First-principles data

We ran DFT (r2SCAN) on Ca₂MgBiN (P4/mmm, no. 123) and found that its reflectance at a wavelength of 450 nm is 37 %, its reflectance at a wavelength of 550 nm is 33 %, its reflectance at a wavelength of 633 nm is 31 % and its reflectance at a wavelength of 650 nm is 31 %.

When Ag₃InGa₂ (Pmmn, no. 59) is calculated with DFT (r2SCAN), the CIELAB lightness L* is 90, the a* coordinate in CIELAB color space is 0.00, the b* is 0.00 and the CIELAB chroma C* is 0.00.

When KInS₂ (C2/c, no. 15) is calculated with hybrid DFT (HSE06), the calculated minimum direct band gap is 3.24 eV and the bandgap calculated with spin–orbit coupling (SOC) is 3.22 eV.

We ran DFT (r2SCAN) on LaAg (Cmcm, no. 63) and found that its intraband plasma frequency is 3.33 eV, its root mean square (RMS) electron velocity on the Fermi surface is 3.62 ×10⁵ m/s, its λ × ρ0 is 17.5 ×10⁻¹⁶ Ω m², its lowest plasma frequency ωp is 3.23 eV, its largest principal plasma frequency is 3.47 eV and its best-axis ρλ is 17.0 ×10⁻¹⁶ Ω m².

We ran DFT (r2SCAN) on La2AuZn4Si3 (P-4m2) and found that its intraband plasma frequency is 3.27 eV, its root mean square (RMS) electron velocity on the Fermi surface is 5.94 ×10⁵ m/s, its λ × ρ0 is 30.9 ×10⁻¹⁶ Ω m², its lowest plasma frequency ωp is 1.29 eV, its largest principal plasma frequency is 3.90 eV and its best-axis ρλ is 22.5 ×10⁻¹⁶ Ω m².

When Zr₂Fe₃Al (P6₃/mmc, no. 194) is calculated with DFT (r2SCAN), the Zr 4d partial density of states at the Fermi level per eV per Zr atom is 0.60, the Fe 3d partial density of states at the Fermi level per eV per Fe atom is 0.47 and the Al 3p partial density of states at the Fermi level per eV per Al atom is 0.34.

When Sc₂Mg₂Pd₃ (R3̄m, no. 166) is calculated with DFT (r2SCAN), the Sc 3d partial density of states at the Fermi level per eV per Sc atom is 0.97 and the Pd 4d partial density of states at the Fermi level per eV per Pd atom is 0.10.

When K₃LiRhO₄ (C2/c, no. 15) is calculated with DFT (r2SCAN), the 3p-projected electron count per K site in the occupied bands is 5.9, the centre of gravity of the occupied K 3p states with respect to the top of the valence band is -12.82 eV, the 4d-projected electron count per Rh site in the occupied bands is 7.0, the centre of gravity of the occupied Rh 4d states with respect to the top of the valence band is -3.24 eV, the 2p-projected electron count per O site in the occupied bands is 5.1 and the centre of gravity of the occupied O 2p states with respect to the top of the valence band is -2.01 eV.